Simulation summary

- CaLu2O4 (P4122): r2SCAN bulk elastic modulus 138 GPa
- Mg6VMn3Fe5H30 (P1): r2SCAN bulk elastic modulus 76 GPa
- KGe5P7 (P2/m): r²SCAN+rVV10 bulk elastic modulus 34 GPa
- zinc-blende aluminium arsenide (F-43m): r2SCAN bulk elastic modulus 76 GPa [experiment: bulk modulus 77 GPa (zincblende)]
- 4H-barium ruthenium trioxide: r2SCAN bulk elastic modulus 109 GPa
- Rb2Ca8Si3As2 (R-3m): r2SCAN bulk elastic modulus 27 GPa
- TaMo4Si (P42/mmc): r2SCAN bulk elastic modulus 249 GPa
- Hf5BN3 (P3m1): r2SCAN bulk elastic modulus 218 GPa
- L12 tantalum trialuminide: r2SCAN bulk elastic modulus 137 GPa
- Nb5MoC6 (Cmcm): LDA bulk elastic modulus 342 GPa
- Ac2MgSiN4 (P3121): r²SCAN+rVV10 bulk elastic modulus 136 GPa
- LuRhO3 (R3c): r2SCAN bulk elastic modulus 181 GPa
- MgW2N4 (Pnnm): r2SCAN bulk elastic modulus 197 GPa
- ScTaC (Imma): r2SCAN bulk elastic modulus 142 GPa
- Ti2Pd2In (P4/mbm): PBEsol bulk elastic modulus 148 GPa
- CuAl2PN4 (I-42m): r²SCAN+rVV10 bulk elastic modulus 222 GPa
- Ca3Zr2O7 (Cmc21): r2SCAN bulk elastic modulus 144 GPa
- Cs18Ti4O17 (P-1): r2SCAN bulk elastic modulus 25 GPa
- ScMnCo (Imma): r2SCAN bulk elastic modulus 106 GPa
- IrSn2 (Cmce): r2SCAN bulk elastic modulus 135 GPa
- Ba7EuZr2Ti6O24 (R3m): r2SCAN bulk elastic modulus 136 GPa
- Co2Mn3O9 (P-1): r²SCAN+U bulk elastic modulus 208 GPa
- Ca2MnGaO5 (Ima2): r2SCAN bulk elastic modulus 140 GPa
- Ti9Si5Te2 (P21/c): r2SCAN bulk elastic modulus 125 GPa
- SrGeTeO6 (P312): r2SCAN bulk elastic modulus 112 GPa
- Na2Zn3Sn2S8 (P-4): r2SCAN bulk elastic modulus 44 GPa
- Ca4SnSe4S (C2/m): r2SCAN bulk elastic modulus 53 GPa
- Cd17Al2Si6O32 (P-1): r2SCAN bulk elastic modulus 116 GPa
- RbFe(CO3)2 (R3): r²SCAN+U+rVV10 bulk elastic modulus 51 GPa
- Hg3Cd2Be5Te10 (C2): r²SCAN+rVV10 bulk elastic modulus 51 GPa
- Ba3ZnO4 (R-3c): r2SCAN bulk elastic modulus 77 GPa
- Na8La10N2S17 (Cm): r2SCAN bulk elastic modulus 45 GPa